First-principles data

A neutral In vacancy defect (VIn) in In1 Ir1 Y2 in P4/mmm (vs. pure elements, 32 atoms/cell) was studied in GGA-PBEsol, where its formation energy E_f equals 1.56 eV. Within r2SCAN meta-GGA, a neutral Sb vacancy defect (VSb) (site 3 of 8) in Al1 Ga6 In1 Sb8 in P1 (vs. pure elements, 32 atoms/cell) is found to have a formation energy E_f of 3.05 eV.